| compound | system | functional | remark | reaction energy per 3 O replaced by 2 N in the bare film, consuming NH3 and releasing H2O (negative if favorable) [eV] |
|---|---|---|---|---|
| a free-standing (100) film of 6 cation layers cut from antipolar orthorhombic (Pbca) ZrO2 | indexed on a 10.1 × 5.3 × 5.1 Å cell, with 1 × (3 O replaced by 2 N) on each face per 27 Å² cell | PBEsol on r²SCAN+rVV10 geometries | not checked against measurements; the bare film is only metastable | 4.403 |